DFT results

CSi (space group No. 186), As_Si at the Si core of the basal-plane 90° Shockley partial dislocation, 4H polytype, Burgers vector 1/3⟨1-100⟩, line along ⟨11-20⟩, glide plane (0001), core structure: glide set, with the single-period reconstruction, one defect per 12.3 Å of line
functional: HSE06 on r2SCAN geometries
remark: the same calculation in r2SCAN missed its lab check in Si
binding energy to the dislocation in charge state +1 (positive = attractive): 0.82 eV